DFT results

(Y, Ta):HfO2, antipolar orthorhombic Pbca, Y/(all cations) = 12.5%, Ta/(all cations) = 12.5% (unstressed, disorder represented by a single Hf24Y4Ta4O64 quasirandom cell) was studied in r²SCAN (remark: not checked against measurements), where its shortest cell edge in the pseudocubic setting equals 5.028 Å, its intermediate pseudocubic lattice parameter equals 5.087 Å and its longest pseudocubic axis equals 5.241 Å.